{"compound": "zinc hydrazinecarboxylate", "space_group": "Pc, monoclinic", "method": "r2SCAN+rVV10", "net magnetic moment [μB/atom]": 0.0}
{"compound": "Sr₂OI₂", "space_group": "Ibam, orthorhombic", "method": "r2SCAN+rVV10", "net magnetic moment [μB/atom]": 0.0}
{"compound": "PbTi₂O₆", "space_group": "Pbcn, orthorhombic", "method": "HSEsol", "net magnetic moment [μB/atom]": 0.0}
{"compound": "Sr2Zr7O16", "space_group": "R-3", "method": "HSE06 hybrid DFT", "net magnetic moment [μB/atom]": 0.0}